Computed values

We ran transition-state theory on HSE06-D3(BJ)//r2SCAN+rVV10 on MoCl5 adsorbed on a full inhibitor layer of butylphosphonic acid (bound by BuPO3H2 + OH* → PC4H10O3* + H2O; 1.4 per nm²), less one molecule per cell, on amorphous WO3 with 4.1 OH per nm² (a model of tungsten's native oxide) (1.46 nm² cell, gas at 10 Pa) (remark: not checked against measurements; one patch of a glass that a learned potential made; with estimated vibrations) and found that its log10 of the equilibrium fractional coverage by the intact molecule, ignoring reactions (400 °C) is -4.0. We ran transition-state theory on optB88-vdW//r2SCAN+rVV10 on MoO2Cl2 adsorbed on a full inhibitor layer of 1,2,4-triazole (bound by triazole → C2H3N3*; 2.6 per nm²) on bare Mo(110) slab (lateral cell area 1.54 nm², under 10 Pa of gas) (remark: not checked against measurements; with estimated vibrations) and found that its log10 of the equilibrium fractional coverage by the intact molecule, ignoring reactions (400 °C) is 0.0. When TaCl5 adsorbed on OH-terminated amorphous SiO$_2$ (4.1 OH nm⁻²) (lateral cell area 1.45 nm², under 10 Pa of gas) is calculated with transition-state theory on r2SCAN+rVV10 (remark: not checked against measurements; one patch of a glass that a learned potential made; the slab has a lower form), the log10 of the equilibrium fractional coverage by the intact molecule, ignoring reactions (250 °C) is -2.7. We ran transition-state theory on ωB97M-V//r2SCAN+rVV10 on MoOCl4 adsorbed on chlorinated monoclinic HfO2(-111), with 2.3 terminal Cl and 6.9 bridging Cl per nm² (1.31 nm² cell, gas at 10 Pa) (remark: not checked against measurements; includes the strain of a crowded layer) and found that its log10 of the equilibrium fractional coverage by the intact molecule, ignoring reactions (250 °C) is -6.9. We ran transition-state theory on optB88-vdW//r2SCAN+rVV10 on MoO2Cl2 adsorbed on a full inhibitor layer of acetylacetone (enol) (bound by Hacac → C5H7O2* + ½ H2; 2.7 per nm²) on bare W(110) slab (lateral cell area 1.48 nm², under 10 Pa of gas) (remark: not checked against measurements; it binds more strongly between the inhibitors; with estimated vibrations) and found that its log10 of the equilibrium fractional coverage by the intact molecule, ignoring reactions (400 °C) is -8.2. We ran transition-state theory on optB88-vdW//r2SCAN+rVV10 on bis(cyclopentadienyl)ruthenium adsorbed on a full inhibitor layer of aniline (bound by aniline → C6H6N* + ½ H2; 5.4 per nm²), less one molecule per cell, on bare Cu(111) slab (lateral cell area 1.48 nm², under 10 Pa of gas) (remark: not checked against measurements; with estimated vibrations) and found that its log10 of the equilibrium fractional coverage by the intact molecule, ignoring reactions (250 °C) is -6.1. When tricarbonyl(trimethylenemethane)ruthenium adsorbed on a full inhibitor layer of HCOOH (bound by HCOOH + NH2* → CHO2* + NH3; 4.3 per nm²), less one molecule per cell, on amorphous Si$_3$N$_4$ film surface with NH$_2$ and NH site densities of 4.3 and 4.3 nm⁻², respectively (lateral cell area 1.16 nm², under 10 Pa of gas) is calculated with transition-state theory on rev-vdW-DF2//r2SCAN+rVV10 (remark: not checked against measurements; one patch of a glass that a learned potential made; the slab has a lower form; with estimated vibrations), the log10 of the equilibrium fractional coverage by the intact molecule, ignoring reactions (250 °C) is -9.3. We ran transition-state theory on r2SCAN+rVV10 on dicarbonyl(cyclopentadienyl)cobalt adsorbed on a full inhibitor layer of bis(dimethylamino)dimethylsilane (bound by SiMe2(NMe2)2 → SiC6H17N2* + ½ H2; 1.9 per nm²), less one molecule per cell, on bare Ru(0001) slab (lateral cell area 1.57 nm², under 10 Pa of gas) (remark: not checked against measurements; with estimated vibrations) and found that its log10 of the equilibrium fractional coverage by the intact molecule, ignoring reactions (250 °C) is 0.0.